Computed values

W/o-Hf0.5Zr0.5O2/W stack in short circuit ((001)-oriented Pca2_1 film, (110)-oriented metal), 8 cation layers thick, ordered cation sublattice, bcc W matched to the film's in-plane cell, single-domain model with abrupt interfaces, polarization taken relative to cubic fluorite, polarization pointing upward, one added H between cation layers 2 and 3 from the bottom, 1 H per 79 Å², neutral supercell, layer indices from the interface at the tail of P by r²SCAN+rVV10 (remark: not checked against measurements) => defect-induced band shift in cation layer 1 with respect to the Fermi level -0.11 eV, defect-induced band shift in cation layer 2 with respect to the Fermi level -0.32 eV, defect-induced band shift in cation layer 3 with respect to the Fermi level -0.34 eV, defect-induced band shift in cation layer 4 with respect to the Fermi level -0.28 eV, defect-induced band shift in cation layer 5 with respect to the Fermi level -0.20 eV, defect-induced band shift in cation layer 6 with respect to the Fermi level -0.14 eV
a shorted capacitor of polar (Pca21) Hf0.5Zr0.5O2 (111) between Pt(111) electrodes, 6 cation planes thick, ordered alloy, fcc Pt strained to fit the film, abrupt single-domain model, polarization counted from cubic fluorite, polarized from bottom to top, with one O vacancy just under cation plane 2 from the bottom (by its place in the cubic fluorite), on a site that is fourfold in the bulk, one per 45 Å², neutral cell, planes counted from the interface that the polarization points away from by r²SCAN+rVV10 (remark: not checked against measurements; an electrode reconstructed) => defect-induced band shift in cation layer 1 with respect to the Fermi level -0.28 eV, defect-induced band shift in cation layer 2 with respect to the Fermi level -0.17 eV, defect-induced band shift in cation layer 3 with respect to the Fermi level -0.14 eV, defect-induced band shift in cation layer 4 with respect to the Fermi level 0.06 eV, defect-induced band shift in cation layer 5 with respect to the Fermi level 0.04 eV, defect-induced band shift in cation layer 6 with respect to the Fermi level -0.02 eV
a shorted capacitor of polar (Pca21) Hf0.5Zr0.5O2 (001) between Mo(110) electrodes, 8 cation planes thick, ordered alloy, bcc Mo strained to fit the film, abrupt single-domain model, polarization counted from cubic fluorite, polarized from bottom to top, with one added H atom between cation planes 4 and 5 from the bottom, one per 79 Å², neutral cell, planes counted from the interface that the polarization points away from by r²SCAN+rVV10 (remark: not checked against measurements) => defect-induced band shift in cation layer 1 with respect to the Fermi level -0.07 eV, defect-induced band shift in cation layer 2 with respect to the Fermi level -0.19 eV, defect-induced band shift in cation layer 3 with respect to the Fermi level -0.29 eV, defect-induced band shift in cation layer 4 with respect to the Fermi level -0.37 eV, defect-induced band shift in cation layer 5 with respect to the Fermi level -0.30 eV, defect-induced band shift in cation layer 6 with respect to the Fermi level -0.16 eV